DFT results

1. monoclinic Sc10TaNb9O40 (space group C2): DFT-r2SCAN high-frequency dielectric constant ε_∞ (r2SCAN) 5.17
2. trigonal CaMn2O3 (space group P-3m1): r2SCAN+U K_0 144 GPa
3. rhombohedral magnesium cyanamide (space group R-3m): r2SCAN+rVV10 cell volume per atom 11 A^3/atom
4. KSe3 (space group C2): DFT-HSE06 calculated band-gap energy 1.2 eV
5. trigonal BaAgCuSiTe4 (space group P31): DFT-r2SCAN crystal density 5.52 g/cc, crystal binding energy relative to isolated atoms 3.45 eV per atom
6. Ga5P3Se3 (space group Pmc21): r2SCAN+rVV10 calculated band-gap energy 1.6 eV
7. rhombohedral LiCuO2 (space group R-3m): r2SCAN+U maximum atomic magnetic moment μ_max 0.98 μ_B, net magnetization 0.00 T, E(lowest non-FM order) − E(FM) -11 meV per magnetic atom
8. trigonal BaMg2Bi2 (space group P-3m1), wavelength: 980, thickness: 1000, diameter: 20, bias: 1, gap: HSE06, bands: hse06: AMSET (on HSE06's bands) μ_e in the photodiode 1125.0 cm²/(V s), hole mobility in the photodiode 159.0 cm²/(V s)
9. monoclinic PbVO3 (space group P21/m): HSE06, on the structure from r2SCAN+U, of the electrons alone, at long wavelengths optical index n 2.206, refractive index anisotropy (Δn) 0.118
10. rhombohedral NbRu3RhGa3 (space group R-3m), (01-12) surface plane: DFT-PBEsol work function Φ 4.6 eV
11. cubic ScPt2Zn (space group Fm-3m): DFT-r2SCAN crystal density 13.11 g/cc, signed distance to the hull of all other phases (positive above) 61 meV atom⁻¹, crystal binding energy relative to isolated atoms 5.19 eV per atom, DOS at the Fermi level 0.45 per eV per atom
12. rhombohedral Li7NbO6 (space group R3): DFT-r2SCAN crystal density 3.08 g/cc, signed distance to the hull of all other phases (positive above) 39 meV atom⁻¹, crystal binding energy relative to isolated atoms 4.79 eV per atom